Within PBEsol on HSE06 geometries, S on O's site next to interstitial F in monoclinic HfO2 [P21/c] (charge 0, spin 1/2, on the O site with 3 Hf at a mean 2.08 Å, about C1 symmetry, nucleus: Hf with 7 O at 2.10 to 2.25 Å and 1 S at 2.55 Å, 2.55 Å from the atom with the most spin) (remark: this charge is never the stable one) is found to have a net spin on the atom (in its Voronoi cell) of 0.000 electrons.